Computed values

Calculations on ordered Mo3Si0.5Ge0.5 [Pm-3, no. 200] (SL with (m, n) = (1, 1)) with SCAN (remark: doubtful: it includes the strain energy of another functional's geometry) yield a heat of formation of -0.24 eV atom⁻¹.

Calculations on WMoGe2Si2 [Amm2, no. 38] (SL with (m, n) = (1, 1)) with DFT-LDA yield a heat of formation of -0.27 eV atom⁻¹.

Calculations on Sn2Ge2Se2TeS [Pm, no. 6] (SL with (m, n) = (2, 2)) with r2SCAN+rVV10 yield a heat of formation of -0.29 eV atom⁻¹.

Calculations on NbTaZrHfSe8 [Pm, no. 6] (SL with (m, n) = (2, 2)) with r2SCAN+D3(BJ) yield a heat of formation of -1.22 eV atom⁻¹.

Calculations on BaAsP [P6/mmm, no. 191] (SL with (m, n) = (2, 2)) with DFT-LDA (remark: doubtful: it includes the strain energy of another functional's geometry) yield a heat of formation of -0.72 eV atom⁻¹.

Calculations on GeZrO4 [Pc] with GGA-PBEsol (remark: doubtful: it includes the strain energy of another functional's geometry) yield a heat of formation of -2.62 eV atom⁻¹.

Calculations on Ni2FeMnGe2 [P-6m2, no. 187] (SL with (m, n) = (2, 2)) with GGA-PBE yield a heat of formation of -0.19 eV atom⁻¹.

Calculations on Zn2GeSe2S2 [Fmm2, no. 42] (SL with (m, n) = (3, 3)) with PET-MAD-S 1.6+D3(BJ) (machine-learned potential) yield a heat of formation of -0.71 eV atom⁻¹.

Calculations on InBr [Cmcm, no. 63] with PET-OMat-S+D3(BJ) (machine-learned potential) yield a heat of formation of -0.87 eV atom⁻¹. As measured, it has a formation enthalpy of -175.3 kJ/mol, or -0.9084 eV/atom (298.15 K).

Calculations on Nb2TaC3 [Cm, no. 8] with WC (remark: doubtful: it includes the strain energy of another functional's geometry) yield a heat of formation of -0.23 eV atom⁻¹.

Calculations on ordered MnSb0.5As0.5 [P-3m1, no. 164] (SL with (m, n) = (4, 4)) with GGA-PBEsol yield a heat of formation of -0.08 eV atom⁻¹.

With GGA-PBE, we obtain for RuSi2 [Fm-3m, no. 225] (remark: doubtful: it includes the strain energy of another functional's geometry) a heat of formation of -0.21 eV atom⁻¹. As measured, RuSi2 (phase not stated) has a formation enthalpy of -16 kcal/mol (298 K).

With MACE-MPA-0 (machine-learned potential), we obtain for SnTiBiLiO6 [R3, no. 146] (SL with (m, n) = (1, 1)) a heat of formation of -2.12 eV atom⁻¹.

With PET-OMAD-S (machine-learned potential), we obtain for Sn2KCsP2 [P3m1, no. 156] (SL with (m, n) = (1, 1)) a heat of formation of -0.36 eV atom⁻¹.

With GGA-PBE, we obtain for AgGaO2 [P3m1] (remark: doubtful: it includes the strain energy of another functional's geometry) a heat of formation of -0.85 eV atom⁻¹.

With GGA-PBE, we obtain for HfVAl2Sb2 [F222] a heat of formation of -0.14 eV atom⁻¹.

Calculations on Pb4Pd [Ccce, no. 68] with GGA-PBE yield a heat of formation of -0.11 eV atom⁻¹.

Calculations on Zn2Co2Ru2SiGe [P-4m2, no. 115] (SL with (m, n) = (1, 1)) with GGA-PBEsol yield a heat of formation of -0.28 eV atom⁻¹.

With GGA-PBE, we obtain for ordered Sn0.5Ge0.5Se2 [I-4, no. 82] a heat of formation of -0.28 eV atom⁻¹.

With GGA-PBEsol, we obtain for ordered Ba0.5Sr0.5Al4 [P4/nmm, no. 129] (SL with (m, n) = (2, 2)) a heat of formation of -0.23 eV atom⁻¹.

Calculations on SnBiPtPd [P3m1, no. 156] (SL with (m, n) = (1, 1)) with PET-OMAD-S (machine-learned potential) yield a heat of formation of -0.42 eV atom⁻¹.

Calculations on TiSiN2O [Cc] with WC yield a heat of formation of -1.87 eV atom⁻¹.

With PET-OMat-S (machine-learned potential), we obtain for NbTaTi2Si2Ge2 [Pmm2, no. 25] (SL with (m, n) = (2, 2)) a heat of formation of -0.34 eV atom⁻¹.

With DFT-LDA, we obtain for MoHfCN [P-3m1, no. 164] (SL with (m, n) = (2, 2)) (remark: doubtful: it includes the strain energy of another functional's geometry) a heat of formation of -0.66 eV atom⁻¹.